According to r2SCAN+rVV10, ZnIn2Te4 (P-42m) has an E(VB) − E(VB−1) of 0.00 eV.
At the r2SCAN+rVV10 level, Rb6MgCl8 (Fm-3m) shows an E(VB) − E(VB−1) of 0.00 eV.